We ran r²SCAN on hexagonal GaScO₃ in P6₃/mmc and found that its enthalpy of formation is -3.0 eV per atom.
When TaW in Pm-3m is calculated with GGA-PBEsol (remark: doubtful: it includes the strain energy of another functional's geometry), the enthalpy of formation is -0.1 eV per atom.
We ran GGA-PBE on hexagonal MoTa₂N₃ in P6̄ and found that its enthalpy of formation is -0.8 eV per atom.
We ran r²SCAN on GaAlN2 in Cm and found that its enthalpy of formation is -1.2 eV per atom.